compound	case	theory	remark	lower limit of log10 r_uptake(Ru(0001)) − log10 r_uptake(HfO2) at 150 °C	lower limit of log10 r_uptake(Ru(0001)) − log10 r_uptake(HfO2) at 250 °C	upper bound on log10 of the uptake-rate ratio, Ru(0001) to HfO2, at 150 °C	upper bound on log10 of the uptake-rate ratio, Ru(0001) to HfO2, at 250 °C
bare Ru(0001) as against amorphous HfO2 with 6.7 × 10¹⁴ OH/cm²	initial uptake of HfCl4 after the inhibitor (dimethylamino)trimethylsilane (100 Pa; a full layer wherever it stays), precursor supplied at 10 Pa	transition-state theory on rev-vdW-DF2//r2SCAN+rVV10 (no better than guessing on published processes)	this method missed its lab check on sticking probabilities; first steps on ideal surfaces, not a film's selectivity; one patch of a glass that a learned potential made; the limits are for a further step that takes 1 s or no time; this approach missed its lab check on selectivity; uptake on HfO2 may be too high; uptake on Ru(0001) is rough	-8.9	-6.8	-3.3	-2.2